Simulation summary

When the etch step PF3(g) → F (on 1 Ga) + PF2 (on 1 Ga and 1 N) (PF3 breaking its P-F bond) on bare (10-10)-oriented GaN substrate (0.99 nm² cell) is calculated with HSE06-D3(BJ)//r²SCAN+rVV10 (remark: not checked against measurements), the reaction energy from separated reactants to product is -2.21 eV. We ran rev-vdW-DF2//r²SCAN+rVV10 on the reaction Ru(EtCp)2 → C14H17Ru* + H* (by C-H scission; Ru(EtCp)2 = bis(ethylcyclopentadienyl)ruthenium) at a full inhibitor layer of diethyl sulfide (bound by Et2S → C2H5S* + C2H5*; 2.5 per nm²) on clean Ru(0001) (1.57 nm² cell) (remark: not checked against measurements; the inhibitors move aside, over an unknown barrier) and found that its reaction energy with the products still adsorbed, referenced to the separated reactants is 0.54 eV. We ran rev-vdW-DF2//r²SCAN+rVV10 on the reaction OH* + EtOH → OEt* + H2O (EtOH = ethanol) on methylated amorphous SiO2 as a model for SiOCH, with 2.8 Si–CH3 nm⁻² and 1.4 OH nm⁻² (1.45 nm² cell) (remark: not checked against measurements; one patch of a glass that a learned potential made; the slab may have a lower form) and found that its reaction energy with the products still adsorbed, referenced to the separated reactants is -0.48 eV, its ΔE, separated reactants → separated products is -0.18 eV and its by-product desorption energy is 0.30 eV. We ran rev-vdW-DF2//r²SCAN+rVV10 on the reaction MoO2(acac)2 → MoO2(acac)* + acac* (MoO2(acac)2 = bis(acetylacetonato)dioxomolybdenum) on non-crystalline TiO2 with 4.1 surface OH groups per square nanometer (1.46 nm² cell) (remark: not checked against measurements; one patch of a glass that a learned potential made) and found that its reaction energy with the products still adsorbed, referenced to the separated reactants is -1.64 eV. We ran RPBE//rev-vdW-DF2 on the conversion of MoO(NH)Cl3* and H* to MoO(NH)Cl2* and HCl* on the mixed Mo–N termination of β-Mo2N(001) (remark: this method puts whole depositions too far uphill) and found that its ΔE_r (each adsorbed species calculated separately) is 1.08 eV. When the Langmuir–Hinshelwood step NH3* + Br* → NH2* + HBr* on the (110) surface of Mo precovered with 6.2 Br per nm² (1.12 nm² cell) is calculated with r²SCAN+rVV10//rev-vdW-DF2 (remark: not checked against measurements), the ΔE_r (each adsorbed species calculated separately) is 1.76 eV. When the reaction HfCl4 → HfCl3* + Cl* at a full inhibitor layer of thiophene (bound by thiophene → C4H4S*; 2.7 per nm²), less one molecule per cell, on clean W(110) (1.48 nm² cell) is calculated with rev-vdW-DF2//r²SCAN+rVV10 (remark: not checked against measurements), the reaction energy with the products still adsorbed, referenced to the separated reactants is -1.88 eV. When the reaction H* + H* → H2(g) (recombinative desorption) at neighbouring atoms of two dimers in one row (Si-H and Si-H) on H-passivated Si(001)-(2×1) (2.36 nm² cell) is calculated with rev-vdW-DF2//r²SCAN+rVV10 (remark: not checked against measurements), the net reaction energy to the desorbed, separated products is 2.24 eV, the pre-desorption reaction energy (to adsorbed products) is 2.16 eV and the product desorption energy is 0.08 eV.